Simulation summary

compound & space group & theory & result \\
\hline
ZnZr$_2$ & I4/mmm & GGA-PBEsol & E$_f$ -0.2 eV per atom \\
(110)-oriented InRhSc$_4$ surface & F$\bar{4}$3m & r²SCAN & work function φ 3.9 eV \\
CFe$_6$Ga$_2$ & P4/mmm & r²SCAN & shear modulus 63 GPa; E 168 GPa \\
Al$_2$GeTe & I$\bar{4}$2d & r²SCAN+rVV10 & lowest Grüneisen coefficient of Brillouin-zone-centre vibrations with frequencies exceeding 50 cm⁻¹ -1.55; mode Grüneisen parameter of the highest-frequency zone-center phonon 1.13; dω/dP of the highest Raman-active mode 7.69 cm⁻¹ per GPa; frequency shift per unit pressure of the highest Gamma-point phonon 7.69 cm⁻¹ per GPa; highest zone-centre vibrational wavenumber excluding the longitudinal-optical (LO) shift 390 cm⁻¹; bulk modulus under hydrostatic pressure 57 GPa \\